Calculated properties

HSE06@PBE run on magnesium zinc oxide (MgZn7O8) (space group Cm), V_O (q = 0) center (site 3 of 6), calculated in a cell of 32 atoms finished: theoretical widest gap near the Fermi level = 2.636 eV, theoretical gap between filled and empty levels = 2.636 eV
r2SCAN+rVV10 run on CaAlSiO4F (space group C2/c), Ni substituting for Al, 1 in 6 finished: net spin moment of the cell = 3 μB, largest spin moment on one atom = 2.084 μB
HSE03 run on C54 TiSi2 (space group Fddd), Mg_Ti center, 6.25% Mg doping finished: density of states within about 0.4 eV of the Fermi level = 0.280 states/eV per atom
r2SCAN meta-GGA run on Cd7HgSe7Te (space group P3m1), Ga substituting for Cd (site 4 of 7), 4.76% Ga finished: lattice constant a = 4.389 Å, lattice constant c = 28.45 Å, mean distance from the doped site to its 4 nearest neighbours = 2.488 Å, change in volume per atom = -0.163 %